r2SCAN gives the (110) facet of HfAuCuZn [No. 216] (6.7 Å film) a surface energy of 1.66 J/m2.

PBEsol+DMFT gives cubic BaFeO3 [Pm-3m] a largest lasting moment of a d shell in the paramagnet of 3.809 μB and a largest instantaneous moment of a d shell of 3.965 μB.

PET-MAD-S 1.6 (machine-learned potential) gives Fr$_2$HCl [No. 166] a bulk modulus of 12 GPa.

HSE06+D3(BJ) predicts that a neutral S vacancy (site 4 of 4) in Pt2S2SeTe [P3m1] (36-atom cell, from the pure elements) (remark: doubtful: it includes the strain energy of another functional's geometry) has a formation energy of 1.76 eV.

PBEsol gives Ta$_4$AlB$_{10}$ [No. 191] a bulk modulus of 273 GPa.

r²SCAN+rVV10 gives MnFeAu4Pd3 [Cm] a volume of 15.6 Å³/atom.

rVV10 predicts that Cr$_2$Se$_2$ClI [No. 25] (remark: without LO-TO splitting) has a highest zone-center phonon of 293 cm-1.

PBEsol predicts that a sulfur dopant on a fluorine site (SF) (site 3 of 3) in BaSn$_2$F$_5$I [No. 51] (1 in 20) (remark: doubtful: the moment doesn't fit the electron count, so bands are partly filled on this k-mesh) has a calculated widest gap near the Fermi level of 2.325 eV and a calculated gap between filled and empty levels of 0.000 eV.

PBEsol predicts that Y2Mo2Ge2C [C2/m] has a bulk modulus of 140 GPa.

r²SCAN+rVV10 gives an atomically thin sheet of ZrReSe$_4$ [No. 12] (2 layers) (remark: doubtful: the cells may differ in a second way, such as a distortion that only some of them made, so their differences needn't come from the stated change) a density of states within about 0.2 eV of the Fermi level of 0.356 states/eV per atom.

rev-vdW-DF2 gives the (101) facet of MgTaN$_2$ [No. 141] (7.7 Å film) (remark: doubtful) a work function of 2.91 eV.

r²SCAN+D4 predicts that the (010) facet of MgCd$_4$Se$_5$ [No. 8] (8.6 Å film) (remark: doubtful: it includes the strain energy of another functional's geometry) has a surface energy of 0.47 J/m2.